Al₃Ti (I4/mmm), D0_22 structure, 0.2 at.% excess Al
functional: PBEsol + transition-state theory with r2SCAN vibrations
remark: the same calculation in r2SCAN missed its lab check on diffusion in compounds
Arrhenius activation energy at 300 °C of the net-transport (not tracer) diffusivity of Ti (in the basal plane): 3.24 eV
log10 of the net-transport (not tracer) diffusivity of Ti in cm²/s at 100 °C (in the basal plane): -45.9
log10 of the net-transport (not tracer) diffusivity of Ti in cm²/s at 300 °C (in the basal plane): -30.7
log10 of the net-transport (not tracer) diffusivity of Ti in cm²/s at 400 °C (in the basal plane): -26.4